Simulation summary

r²SCAN predicts that the (11-20) surface of Y3NiAlO7 (space group P63) has an adsorption energy of the undissociated CH4 molecule with the r²SCAN meta-GGA of -0.36 eV.